Simulation summary

crystal & symmetry & theory & E$_{f}$ [eV/atom] & observed \\
\hline
Rh3Co4Ru5 & C2 & SevenNet-0 (machine-learned potential) & 0.13 & - \\
Na3AgTa2Sb2O12 & R3 & SevenNet-0 (machine-learned potential) & -1.98 & - \\
VOCl & Pmmn & rev-vdW-DF2 & -1.97 & formation enthalpy -607 kJ/mol (298 K) \\
PbSr & Cmcm & DFT-PBE & -0.55 & - \\